When a Ba_Hf-Cu_i pair in monoclinic HfO2 (charge 0, spin 1/2, about C1 symmetry, nucleus: O with 1 Cu at 1.93 Å and 3 Hf at 2.11 to 2.22 Å, 1.93 Å from the atom with the most spin) is calculated with r2SCAN on HSE06 geometries, the electric quadrupole interaction constant eQV_zz/h of O-17 is -3.39 MHz and the N↑ − N↓ in the atom's Voronoi cell is 0.106 electrons.
When a Sc_Zr center in baddeleyite (ZrO2) (charge +1, spin 1, about C1 symmetry, nucleus: O with 1 Sc at 2.16 Å and 2 Zr at 2.19 to 2.26 Å, with the most spin) is calculated with r2SCAN on HSE06 geometries (remark: a lower, rearranged state exists), the electric quadrupole interaction constant eQV_zz/h of O-17 is -12.9 MHz and the N↑ − N↓ in the atom's Voronoi cell is 0.738 electrons.
We ran r2SCAN on HSE06 geometries on a Rh_i center in corundum (Al2O3) (charge 0, spin 1/2, about C1 symmetry, nucleus: O with 3 Al at 1.82 to 1.93 Å and 1 Rh at 2.03 Å, 2.03 Å from the atom with the most spin) and found that its electric quadrupole interaction constant eQV_zz/h of O-17 is -2.72 MHz and its N↑ − N↓ in the atom's Voronoi cell is 0.056 electrons.